r²SCAN run on near-interface Si dangling bond with two O and one Si back-bonds at SiO2 on Si(110), 1.4 Å into the amorphous SiO2 from interface 1, total charge +1, reaction: Si-H → bare Si + H in a nearby bond (remark: one path at one site in one model; the same calculation in HSE06 missed its lab check) finished: energy of the transition state relative to the neutral passivated site alone and a hole at the valence edge of Si = 2.90 eV, energy of the final state relative to the neutral passivated site alone and a hole at the valence edge of Si = 2.39 eV